* trigonal YScAlN$_3$ (yttrium scandium aluminum nitride) (space group P3m1, No. 156): r²SCAN a-axis length 3.185 angstrom, lattice constant c 15.59 angstrom
* Ti2InN (space group R3m), O substituting for N, 1 in 7: GGA-PBEsol (remark: doubtful: the average over energy may be far from the value at the Fermi level itself, and can even change the other way) D(E) averaged from about 0.4 eV below to about 0.4 eV above E$_F$ 0.530 states/eV per atom
* monoclinic Hf$_4$S$_5$Se$_2$Te (space group Cm, No. 8), neutral Hf vacancy (VHf) (next to 3 S, 1 Se and 2 Te), cell size N$_{atoms}$ = 24: HSE06+D3(BJ) (remark: doubtful: the average over energy may be far from the value at the Fermi level itself, and can even change the other way) D(E) averaged from about 0.4 eV below to about 0.4 eV above E$_F$ 0.004 states/eV per atom
* Ti6C5O (space group C2/m): MACE-MPA-0 (machine-learned potential) atomic volume 10.1 Å³/atom